First-principles data

| compound | space group | case | functional | result |
|---|---|---|---|---|
| LiPtAsO5 | P-1 | - | r2SCAN | bulk modulus K 86 GPa |
| chalcopyrite CuAlS2 | I-42d | temperature: 300, mass of: Cu, mass: 27.0 | Boltzmann equation in r2SCAN, with Cu's mass set to 27 | relative coherence contribution to the lattice thermal conductivity at 300 K (BTE, r2SCAN, one element's mass changed) 1.46 %; four-phonon contribution to the total scattering rate of heat-carrying phonons at 300 K with one element's mass modified (BTE, r2SCAN) 12.4 %; Λ50 at 300 K (phonon BTE, r2SCAN, mass of one element changed) 214.2 nm; κL along a at 300 K (BTE, r2SCAN, one element's mass modified) 12.85 W m-1 K-1; phonon thermal conductivity along the b axis at T = 300 K from r²SCAN Boltzmann transport calculations with the mass of one atomic species modified 12.85 W m-1 K-1; κL along c at 300 K (r2SCAN BTE, mass of one atomic species changed) 13.64 W m-1 K-1 |
| CoPt2 | I4_1/amd | - | r2SCAN | μ0M 0.77 T; modulus of the electron spin polarization P(EF) 40 %; ferromagnetic stabilization energy relative to the lowest competing magnetic order 22 meV per magnetic atom |
| TlNbI3BrCl2 | P1 | (1-10) surface | r2SCAN+rVV10 | surface formation energy 0.17 J m⁻² |
| Y2Fe15Ga2 | R-3m | - | PBEsol | phonon-limited electrical resistivity at 300 K in the lowest-resistivity direction 66.84 μΩ cm; average transport spin polarization P (phonon scattering only) 40 %; magnitude of the average transport spin polarization (electron–phonon scattering only) 40 %; maximum current spin polarization in any direction (electron–phonon scattering only) 42 % |
| Sr5Sb2O2 | Ima2 | (100) face | r2SCAN+rVV10 | IP 2.28 eV |
| Se3S | P3_121 | - | r2SCAN+rVV10 | volume per atom 26.3 Å3/atom |
| Ba3La2Ge2Se4 | P63/mmc | - | r2SCAN+rVV10 | bulk modulus K 52 GPa |
| Rb4Hf2(O2)F10 | C2/m | element: O | r2SCAN+rVV10, harmonic | min ω_opt(Γ) (r2SCAN, < 0 if imaginary) 43 1/cm; highest optical phonon frequency at the Gamma point calculated with r2SCAN without LO/TO splitting 880 1/cm; lowest wavenumber of the cell-doubling phonons calculated with r2SCAN (negative if imaginary) 32 1/cm; frequency of the leading phonon instability in r²SCAN (negative, 0 if no mode is unstable) 0 1/cm; ω_max (r2SCAN) 880 1/cm; avg. phonon freq. (DFT, r2SCAN) 248 1/cm |
| Cu3Cd2Zn | P6_3/mmc | - | r2SCAN | enthalpy of formation -0.05 eV per atom |
| Mn3HF5 | Cmmm | - | r2SCAN+U | calculated density 3.78 g/cc; signed distance to the hull of all other phases (positive above) 22 meV atom⁻¹ |
| BiTe4 | R-3m | (01-15) surface | r2SCAN+rVV10 | surface formation energy 0.25 J m⁻² |
| NbNiH3 | Cmcm | - | r2SCAN | total magnetic moment per atom 0.00 μB per atom |
| Al4Si3O12 | C2/m | - | r2SCAN | volume per atom 8.8 Å3/atom |
| ZnB4P4 | R-3m | - | r2SCAN | enthalpy of formation -0.29 eV per atom |
| PbSe4 | P2_12_12_1 | - | r2SCAN+rVV10 | volume per atom 28.3 Å3/atom |
| Ca2OBr2 | Ibam | - | G0W0 with spin-orbit coupling | calculated band gap 6.16 eV |
| Cu3ZnMnS5 | R3m | - | r2SCAN | elastic shear modulus 21 GPa; Young's modulus E 59 GPa |
| WSi2N4 | R3m | - | r2SCAN | total magnetic moment per atom 0.00 μB per atom |
| Cs3MnH5 | I4/mcm | - | r2SCAN | calculated density 3.49 g/cc; signed distance to the hull of all other phases (positive above) -28 meV atom⁻¹; cohesive energy (E_coh) 2.14 eV per atom |
| CaLaO(O2)F | Cm | - | r2SCAN | calculated band gap 3.90 eV |
| Mg3TiWN5 | Cm | - | r2SCAN | width of the transparency window above the lowest plasmon 0.00 eV; bandwidth of hyperbolic dispersion 1.13 eV; CIELAB chroma 9; L* colour parameter 59; red–green coordinate a* -2; CIELAB b* -9 |
| Li2CrO3 | Cmc2_1 | - | harmonic phonons (r2SCAN+U, with PBEsol+U's Born charges) | r2SCAN+U frequency of the lowest zone-center optical mode (imaginary reported as negative) 154 1/cm; average phonon frequency (r2SCAN+U) 407 1/cm; r2SCAN+U ZPE 75.7 meV atom⁻¹; phonon ω_max (r2SCAN+U) 896 1/cm |
| Bi2Te3 | R-3m | - | Meep, on r2SCAN with the gap of HSE06 | 193 nm extinction ratio as a wire-grid polarizer 9.7 dB; pass-axis transmittance of the wire grid at 193 nm 25 % |
| LiSiC2 | I4_1/a | - | r2SCAN | enthalpy of formation 0.46 eV per atom |
| SrWON2 | P3_1 | - | HSE06 with spin-orbit coupling | HSE06 lowest direct band gap minus fundamental band gap, both including spin–orbit coupling 0.28 eV |
| BaLa2MnSe5 | I4/mcm | - | HSE06 | calculated Eg (direct) 1.71 eV |
| GaAlTeSe | P6_3mc | - | r2SCAN+rVV10 | calculated density 4.56 g/cc; signed distance to the hull of all other phases (positive above) 42 meV atom⁻¹; cohesive energy (E_coh) 3.59 eV per atom |
| AgGe2P3 | Cmc2_1 | (310) face | r2SCAN | surface formation energy 0.57 J m⁻² |
| LuBi3O6 | R3 | - | HSEsol | volume per atom 15.2 Å3/atom |
| Mg2Ti3O8 | P-1 | spin polarization neglected | PBE0 | calculated band gap 5.44 eV |
| ErCl3 | Fddd | - | r2SCAN+rVV10 | elastic shear modulus 4 GPa; Young's modulus E 12 GPa |